BaFe2Se3 (Pm) by r²SCAN+rVV10 → elastic constant C46 3.4 GPa
Hf2VRu5B2 (P4/mbm) by r2SCAN → average interband contribution to Im(ε) in the 800–2500 nm range 17